Computed values

When MoOCl₃ + Si₂H₆ → MoH(O)Cl₂ + SiH₃SiH₂Cl (gas-phase ligand exchange) is calculated with ωB97X-D3(BJ), the r_Mo–H (new bond in product 1) is 1.66 Å, the Mayer bond order of the new Mo-H bond in the first product is 0.95, the q_Hirshfeld(Mo) in product 1 is 0.72 e, the r_Si–Cl (new bond in product 2) is 2.06 Å, the Mayer's bond order for the new silicon-chlorine bond in the second-listed product is 1.11 and the Hirshfeld net atomic charge on the silicon atom at the site of reaction in the second product is 0.25 e.
When gaseous MoH2F2 (name: difluorodihydridomolybdenum) is calculated with ωB97X-D3(BJ) (remark: a ground state's spin is unsure), the center-to-ligand Mo-H separation is 1.676 Å, the center-to-ligand Mo-F separation is 1.844 Å, the ∠F–Mo–F is 122 deg, the F–Mo–H angle is 110 deg and the ∠H–Mo–H is 91 deg.
When the gas-phase reaction MoH2Cp2 + Si(O)(OSiH3)2 → MoH(OSiH(OSiH3)2)Cp2 (second reactant: a molecular model of a silanone, which is an Si=O; surface modeled: silica) is calculated with ωB97X-D3(BJ), the distance in the product between the formerly bonded Mo and H atoms is 4.52 Å, the BO_Mayer(Mo–H) of the broken bond in the product is 0.00, the new Mo–O bond length in the product is 2.08 Å, the Mayer bond index for the Mo-O bond formed in the product is 0.61, the new Si–H bond length in the product is 1.48 Å and the Mayer bond index for the Si-H bond formed in the product is 0.97.
When gaseous MoHCl2⁻ (quintet, anion of: dichlorohydridomolybdenum) is calculated with ωB97X-D3(BJ), the interatomic distance d(Mo-H) is 1.725 Å, the center-to-ligand Mo-Cl separation is 2.415 Å, the ∠Cl–Mo–Cl is 154 deg and the Cl–Mo–H angle is 103 deg.